Simulation summary

crystal	case	theory	remark	result
CH2C(C)CC adsorbed on Ru(0001)	-	r²SCAN+rVV10//rev-vdW-DF2	the same calculation in rev-vdW-DF2 missed its lab check	ΔE_f [CH4(g)/H2(g) reference] 6.28 eV
RhAl(110) slab, Al/Rh-terminated, with adsorbed atomic C	-	RPBE//rev-vdW-DF2	the same calculation in rev-vdW-DF2 missed its lab check	ΔE_f [CH4(g)/H2(g) reference] 3.30 eV
substitutional N at the O site in a-InGaZnO with In:Ga:Zn = 1:1:4	at an O site originally bonded to Zn at 1.97 Å, Zn at 1.97 Å, In at 2.08 Å, In at 2.48 Å, Fermi level at the conduction band minimum, against ½N2 and ½O2	HSE06	a learned potential made the glass; not checked against measurements, and a related check on crystals missed; one site in one model	E_form, charge state +1 5.28 eV; E_form, charge state -1 3.91 eV
a-Ga2O3 with interstitial F	at a site where it rests at charge -1 as a fluoride ion, with F bonded to Ga at 2.01 Å, Ga at 2.02 Å, Fermi level at the conduction band minimum, against ½F2	HSE06 (relaxed in HSE06)	a learned potential made the glass; not checked against measurements; one site in one model	E_form, charge state -1 -3.93 eV
CHCHCHCH(C)O on Mo(111)	-	rev-vdW-DF2	this method missed its lab check	formation energy w.r.t. CH4(g) + H2O(g) + H2(g) 3.48 eV
CCHCH(O)CH2CC on W(110)	-	RPBE//rev-vdW-DF2	the same calculation in rev-vdW-DF2 missed its lab check	formation energy w.r.t. CH4(g) + H2O(g) + H2(g) 5.67 eV
adsorbed Ti(CH3C(CH2)CH3)Br3 on the aluminum-terminated (110) surface of Al3Ti	-	optB88-vdW//rev-vdW-DF2	the same calculation in rev-vdW-DF2 missed its lab check; some starts fell apart, so it may be short-lived	formation energy relative to Ti(s), HBr(g), CH4(g) and H2(g) -3.04 eV
substitutional F at the O site in a-InGaZnO with In:Ga:Zn = 3:1:2	at an O site originally bonded to Zn at 1.96 Å, Zn at 2.05 Å, In at 2.11 Å, In at 2.31 Å, Fermi level at the conduction band minimum, against ½F2 and ½O2	r²SCAN	a learned potential made the glass; not checked against measurements; one site in one model; in a larger cell the conduction band may take its electrons	E_form, charge state -1 0.59 eV